r2SCAN+rVV10 run on zinc blende AlN with Zn on 16.7% of the cation sites and Zr on 16.7% of the cation sites, stress-free, one quasi-random Al32Zn8Zr8N48 cell finished: Q_Bader(Al), mean = 2.49 e, Q_Bader(Zr), mean = 2.27 e, Q_Bader(Zn), mean = 1.06 e, Q_Bader(N), mean = -2.21 e
r2SCAN run on Rh on Ta's site in amorphous Ta40W35Si25, mean over sites (remark: not checked against measurements; a learned potential made the glass; only 2 sites gave a value) finished: substitutional energy with respect to bulk rhodium and bulk tantalum = -0.22 eV
BEEF-vdW on rev-vdW-DF2 geometries run on clean Au(111) single-crystal surface, ordered monolayer of the carboxylic acid C9H18O2 (R-COOH → RCOO* + ½ H2, R = octyl), 3.92 molecules per square nanometre, with 2 in the computational cell (remark: not checked against measurements; without the herringbone reconstruction) finished: grafting energy per molecule from the vapour onto the ungrafted surface (favourable when negative) = -0.01 eV, surface work function prior to functionalisation = 5.39 eV
r2SCAN run on amorphous In-Ga-Zn oxide (In:Ga:Zn = 5:1:3), O atom (bonded to 3 In and 1 Zn; 3.27 Å from the defect) at interstitial H (charge -1; as H on metal; nearest metals Zn at 1.7 Å, In at 2.0 Å, In at 3.0 Å, Zn at 3.1 Å and In at 3.5 Å) (remark: such values missed their lab check; a learned potential made the glass; usually not the lowest form at this charge) finished: C_Q (e²qQ/h) of ¹⁷O = 3.42 MHz, electric field gradient asymmetry parameter = 0.32
CCSD(T)//ωB97X-D3(BJ) run on gas-phase EI fragmentation pathway InH2Cl + e⁻ → InH2 + Cl⁺ + 2e⁻ (remark: not checked against measurements) finished: thermochemical threshold at 0 K = 17.09 eV
B3LYP-D4/C-PCM with no outer waters run on aqueous NH4⁺, singlet finished: highest ν_harm = 3520 1/cm
r2SCAN+rVV10 run on anatase cell of 16 TiO2 units with aluminum replacing 1 of the titanium atoms and 1 H in the interstices, relaxed to zero stress, lowest-energy configuration sampled, SG P1, axes as in ideal anatase, a ≤ b (remark: this method missed its lab check) finished: frequency of the a-polarised soft phonon = 207 1/cm, soft phonon frequency for polarization along b = 256 1/cm, polar soft-mode frequency ω_SM along c = 330 1/cm, soft-mode dielectric strength normalised to the sum over all polar phonons (E ∥ a) = 0.13, ratio of the soft-mode dielectric strength to the ionic permittivity along b = 0.29, Δε_soft/ε_ion along c = 0.13
transition-state theory on rev-vdW-DF2//r2SCAN+rVV10 run on bare Ru(0001), reaction Hf(OtBu)4 → Hf(OtBu)3* + OtBu* (Hf(OtBu)4 = tetrakis(tert-butoxo)hafnium) at a full inhibitor layer of butylphosphonic acid (bound by BuPO3H2 → PC4H10O3* + ½ H2; 5.7 per nm²), less one molecule per cell,, 1.57 nm² cell, gas at 10 Pa (remark: not checked against measurements; a surface atom is drawn up, over an unknown barrier; from a constrained structure, not a true saddle; the final products' energy is unknown; the reference layer relaxed to a lower form; with estimated vibrations) finished: log10 of the net rate per site in s⁻¹ at 150 °C, ignoring competing reactions = -94.0, log10 of the net rate per site in s⁻¹ at 250 °C, ignoring competing reactions = -77.1, log10 of the net rate per site in s⁻¹ at 350 °C, ignoring competing reactions = -65.5
rev-vdW-DF2 run on Ru substituting for one Al atom in the outermost atomic layer of Al-terminated θ-CuAl2(001), Ru does not stay on-site when relaxed (remark: run without spin, though it may be magnetic) finished: Ru height above the topmost atoms of the clean surface = -0.37 Å, deviation of the ruthenium atom from the regular lattice position = 0.92 Å, minimum Ru–Al interatomic distance = 2.44 Å, minimum Ru–Cu interatomic distance = 2.83 Å, q_Bader(Ru) = -2.57 e, maximum host-atom displacement = 0.83 Å
LAK on r2SCAN geometries run on amorphous InGaZnO_x (In/Ga/Zn molar ratio 1/4/1), In atom (bonded to 6 O; 3.69 Å from the defect) at interstitial H (charge +1; as a hydroxyl; nearest metals Ga at 2.5 Å, Ga at 2.5 Å, Ga at 2.7 Å, Ga at 2.7 Å and Ga at 2.8 Å) (remark: such values missed their lab check, which had only other elements; a learned potential made the glass) finished: ¹¹⁵In nuclear quadrupole coupling constant (C_Q) = 241 MHz
r2SCAN with semicore states run on a-InGaO (In:Ga = 2:1), In atom (bonded to 6 O at 2.08 to 2.31 Å), defect-free quenched configuration #1 (remark: such values missed their lab check, which had only other elements; a learned potential made the glass) finished: ¹¹⁵In nuclear quadrupole coupling constant (C_Q) = -138 MHz
r2SCAN+rVV10//rev-vdW-DF2 run on reaction MoCp(CO)* → Mo(CO)* + (Cp)* on Mo(110) (remark: the same calculation in rev-vdW-DF2 missed its lab check; close to its periodic image, so may depend on the cell's size) finished: activation barrier relative to the adsorbed reactant = 1.03 eV
rev-vdW-DF2 run on reaction Mo(cyclo[CCHCHCHCHCH])* → Mo* + cyclo[CCHCHCHCHCH]* on Mo/N-terminated β-Mo2N(001) finished: Mo-C bond length in the transition state (breaking bond) = 2.80 Å, magnitude of the imaginary frequency at the transition state in the rigid-slab approximation = 64 1/cm, net charge on the adsorbate at the saddle point (Bader partitioning) = -0.79 e, E_ZPE(TS) − E_ZPE(IS) = -0.07 eV
RPBE//rev-vdW-DF2 run on CH3CCHCCH2 adsorbed on the Al/Ir-terminated IrAl(110) surface (remark: the same calculation in rev-vdW-DF2 missed its lab check) finished: formation energy relative to CH4(g) and H2(g) = 6.37 eV
r2SCAN run on amorphous In-Ga oxide (In:Ga = 1:1), O atom (bonded to 1 In and 2 Ga; 2.91 Å from the defect) at an O vacancy holding one H (charge -1; as H on metal; the missing O was bonded to 2 In and 1 Ga; nearest metals In at 1.8 Å, In at 2.1 Å, Ga at 2.1 Å, In at 3.7 Å and Ga at 3.7 Å) (remark: such values missed their lab check; a learned potential made the glass; metals trap two of the electrons, and in HSE06 such forms are almost never as stable as charge +1) finished: C_Q (e²qQ/h) of ¹⁷O = 4.33 MHz, electric field gradient asymmetry parameter = 0.71
one-shot HSE06 on r2SCAN+rVV10 orbitals and geometries run on isolated slab with 8 metal-atom layers built from bulk P42/nmc Hf0.5Zr0.5O2 in the (001) orientation, hkl for a 3.6 × 3.6 × 5.2 Å cell, Hf/Zr planes alternating, 2 × (O → 2 F) per face per 26 Å² (remark: not checked against measurements; the film left that phase as it relaxed, and what it became depends on the search) finished: surface excess energy per unit area, averaged over the top and bottom surfaces and referenced to the crystal and free HF and H2O at 0 K = -1.203 J/m², energy with respect to the bulk monoclinic (P21/c) phase and isolated HF and H2O molecules at 0 K = -115.1 meV per cation, oxygen-to-fluorine substitution energy of the bare film per O replaced by 2 F (reactant HF, byproduct H2O, negative if favorable) = -2.002 eV
ωB97M-V/C-PCM//B3LYP-D4 run on Ga-P bond breaking by HF(aq) in GaP modeled as a Ga(OH)2(H2O)-PH2 cluster, no further explicit waters, etchant at 1 mol/L, a path on which the metal first binds the new group (remark: this method missed its lab check; includes the metal's uptake of water; the metal may hold too few waters) finished: free energy of the product complex with respect to the isolated reactants at 25 °C = -38.2 kJ mol⁻¹
LAK + Boltzmann transport with a constant mean free path run on HgK in P-1, no. 2, crystal structure from r²SCAN, cell edges a, b, c in order of increasing length (remark: the same calculation in r2SCAN missed its lab check; a component's sign depends on the scattering that is assumed; so anisotropic that a polycrystal's value can lie far from the mean) finished: direction-averaged initial slope dρ_H/dB of the ordinary Hall resistivity at 295 K (negative if electron-like) = -2.67 ×10⁻¹⁰ m³/C
a mean-field microkinetic model on RPBE//rev-vdW-DF2 (worse than guessing on published processes) run on thermal ALD of Ir on Ir(111) from Ir(Me-amd)(CO)2, then NH3, then H2, doses: 10 Pa for 2 s then 100 Pa for 10 s then 100 Pa for 10 s, with 5 s purges, Me-amd: N,N'-dimethylacetamidinate (remark: this model missed its lab check; the model has no sink for the precursor's carbon, so any that stays limits growth; unlimited, CVD-like growth from an endless supply of gas, with solid C favoured) finished: net Ir loading per cycle at T = 200 °C = 0.36 atoms/nm²
r2SCAN+rVV10 run on NH2-functionalized (101) face of α-cristobalite SiO2 (4.9 groups/nm²), loss peak (mostly the symmetric N-H stretch of weakly hydrogen-bonded NH2 bonded to Si) in the infrared difference spectrum (after less before, reacting groups only, field normal to the surface, 20 cm-1 line width) of the step N-H* + HfCl4 → N-HfCl3* + HCl, 1.6 nm² supercell (remark: not checked against measurements; one of several forms of this termination; the product may have lower forms) finished: I_IR lost per cell (one line of equal height) = 17 km/mol
r2SCAN run on Na interstitial in a-TaN, geometry-optimized from the largest cavities, site average (remark: a learned potential made the glass) finished: Bader charge of Na at the transition state of the easiest hop = 0.80 e, V_Bader(Na) at the lowest-barrier saddle point = 6.6 Å³, magnetic moment of Na at the saddle point of the lowest-barrier hop = 0.0 μ_B, nearest-neighbour distance of Na at the saddle point of the lowest-barrier hop = 2.09 Å
DD-PBE0 run on interstitial O in amorphous In-Ga-Zn oxide (In:Ga:Zn = 2:1:3), at a site where it rests at charge 0 as a peroxide ion, with O bonded to In at 2.16 Å, In at 2.25 Å, In at 2.29 Å, and O bonded to Zn at 2.07 Å, Zn at 2.10 Å, Fermi level at the conduction band minimum, against ½O2 (remark: a learned potential made the glass; not checked against measurements, and a related check on crystals missed; one site in one model) finished: E_f (q = 0) = 0.99 eV
HISS run on interstitial F in amorphous In-Ga-Zn oxide (In:Ga:Zn = 2:1:2), at a site where it rests at charge -1 as a fluoride ion, with F bonded to Zn at 2.03 Å, In at 2.26 Å, Zn at 2.48 Å, Fermi level at the conduction band minimum, against ½F2 (remark: a learned potential made the glass; not checked against measurements; one site in one model) finished: E_f (q = -1) = -3.56 eV
r2SCAN run on amorphous In-Ga-Zn oxide (In:Ga:Zn = 4:2:3), O atom (bonded to 4 Zn; 2.54 Å from the defect) at interstitial H (charge -1; as H on metal; nearest metals In at 1.8 Å, Zn at 2.3 Å, In at 2.8 Å, Zn at 3.0 Å and Zn at 3.1 Å) (remark: such values missed their lab check; a learned potential made the glass; usually not the lowest form at this charge) finished: C_Q (e²qQ/h) of ¹⁷O = -2.74 MHz, electric field gradient asymmetry parameter = 0.78
PBE0-D3(BJ)//ωB97X-D3(BJ) run on GeH(AsH3)⁻/GeH2(AsH3) DEA channel (gas phase, H atom loss with anion rearrangement) (remark: not checked against measurements) finished: thermochemical threshold at 0 K = 0.24 eV
r2SCAN-D4//PBE0-D3(BJ) run on the gas-phase reaction VOI3 → VOI2 + I finished: bond dissociation enthalpy at 298 K = 221.5 kJ mol⁻¹
PBEsol ΔSCF on HSE06 geometries run on a-HfO2-coated a-Al2O3, Al atom (bonded to 3 O at 1.81 to 1.86 Å and 1 Hf at 2.99 Å; 1.6 Å from the defect's centre; 0.2 Å into the amorphous HfO2 from the interface) at an O vacancy (charge -1; spin moment 1 μB; 1.7 Å into the amorphous HfO2 from the interface) in a stack (remark: atoms' shifts narrowly missed their lab check; one small model of the interface; the mean of any spin-split line; includes a wider rearrangement of the stack; the frozen core made Al's shifts 12% off in test molecules) finished: Al 2p binding energy shift with respect to the same atom without the defect = -1.66 eV
LDA + Landauer transport run on Co-doped Σ5 (210)[001] symmetric tilt grain boundary in fcc Cu, solute in place of Cu, solute density per area 3.5 nm⁻² (remark: the same calculation in r2SCAN missed its lab check on pure metals' clean boundaries; the solute hardly binds there; the solute's site lies off the boundary plane; the functionals differ widely on the added resistance; what a magnetic solute adds depends strongly on the functional) finished: solute-induced increase in specific grain boundary resistance = 0.245 fΩ m², area-specific resistance = 0.383 fΩ m², ⟨R⟩, average electron reflection probability = 30.7 %, Landauer G/A = 0.8036 ×10¹⁵ S/m²
scalar-relativistic ωB97M-V run on an isolated pair of neutral Zr and Ba atoms, lowest electronic state found, spin-unrestricted (remark: unlike r2SCAN's) finished: excess of α over β electrons at an interatomic distance of 0.45 Å = 4, excess of α over β electrons at an interatomic distance of 2 Å = 0.00, excess of α over β electrons at an interatomic distance of 2.2 Å = 0.00, excess of α over β electrons at an interatomic distance of 2.4 Å = 0.00
transition-state theory on PBEsol run on a single Rh adatom at a B step (with a triangular microfacet), with Ti in every second site of its edge, of Rh(111) (remark: the same calculation in r2SCAN+rVV10 missed its lab check on barriers; the adatom is metastable, as it's lower once it enters or rearranges the surface; the added element's arrangement is assumed) finished: k_hop,down per path (T = 25 °C) = 0.084 s⁻¹, k_hop,down per path (T = 100 °C) = 42 s⁻¹, k_hop,down per path (T = 250 °C) = 50000 s⁻¹, k_hop,down per path (T = 400 °C) = 2.5e+06 s⁻¹
PBE0-D3(BJ)//ωB97X-D3(BJ) run on gas-phase dipolar dissociation e⁻ + Mo(CO)(N2) → Mo(CO)⁻ + N2⁺ + e⁻ (remark: not checked against measurements; a ground state's spin is unsure) finished: thermochemical threshold at 0 K = 15.89 eV
rev-vdW-DF2 run on CH2C(a) → CHC(a) + H(a) on the Si-terminated (111) face of CoSi2 (remark: this method missed its lab check) finished: activation barrier relative to the adsorbed reactant = 1.04 eV